Computed values

Crystal; Space group; Method; Polycrystalline P-wave velocity [km s⁻¹]; Aggregate shear-wave velocity V_S [km s⁻¹]; Elastic-constant Debye temperature T_D [K]
Ca3NF3; Pm-3m, no. 221; PET-MAD-S 1.6 (machine-learned potential); 7.447; 4.499; 591.3
YAg4Al; F-43m, no. 216; GGA-PBEsol; 4.443; 2.269; 284.4
Be4Te3O; P-43m, no. 215; GGA-PBEsol; 5.267; 3.105; 396.3
ZnNi5V4O16; C2/m, no. 12; GGA-PBEsol; 6.761; 3.575; 545.1